Simulation summary

Q: What does HSE06 hybrid DFT give for orthorhombic HfO8SiTi2 (Cmm2, orthorhombic)?
A: The volume per atom is 10.2 Å^3/atom.